Simulation summary

| crystal | symmetry | case | theory | result |
|---|---|---|---|---|
| Y2Si3Ge3 | Amm2 | 1 + 1 superlattice | AM05 | average DOS within approximately ±0.4 eV of the Fermi level 0.331 states/eV per atom |
| HfZrFeNi | Amm2 | - | r2SCAN+rVV10 | average DOS within approximately ±0.4 eV of the Fermi level 0.811 states/eV per atom |
| Co8VNbLu2 | P-4m2 | 1/1 superlattice | r2SCAN | average DOS within approximately ±0.4 eV of the Fermi level 1.024 states/eV per atom; DOS spin polarization near EF -19.84 %; maximum local spin moment 1.816 μ_B |
| BiSc | P6_3/mmc | - | HSE06 | average DOS within approximately ±0.4 eV of the Fermi level 0.155 states/eV per atom |
| RhSiS | P2_1/c | - | PBEsol | average DOS within approximately ±0.4 eV of the Fermi level 0.178 states/eV per atom |
| NiCoHf2 | P2_1/m | - | N12 | average DOS within approximately ±0.4 eV of the Fermi level 0.743 states/eV per atom |
| CoRhMo2 | P4/mmm | - | PBEsol | average DOS within approximately ±0.4 eV of the Fermi level 0.788 states/eV per atom; highest Gamma-point phonon wavenumber of the calculated cell 246.7 cm^-1 |
| Sn2Cr3V3 | R-3 | 2/2 superlattice | LDA | average DOS within approximately ±0.4 eV of the Fermi level 0.783 states/eV per atom |